HSE06 run on ScPtZn (space group Cmcm), neutral Pt-on-Sc antisite, 36-atom cell, from the pure elements (remark: doubtful: it includes the strain energy of another functional's geometry) finished: formation energy E_f = 1.98 eV